First-principles data

rev-vdW-DF2 predicts that CH₃C(CH)O* on Mo(110) has a shortest bond from adsorbate C to surface Mo of 2.15 Å, a shortest bond from adsorbate O to surface Mo of 2.06 Å, a longest C-H bond length within the adsorbate of 1.11 Å, a longest C-C bond length within the adsorbate of 1.50 Å and a C-O bond length within the adsorbate of 1.41 Å.

rev-vdW-DF2 gives CN adsorbed on Mo/N-terminated β-Mo2N(001) a shortest bond from adsorbate C to surface Mo of 2.16 Å, a shortest bond from adsorbate N to surface Mo of 2.14 Å and a C-N bond length within the adsorbate of 1.29 Å.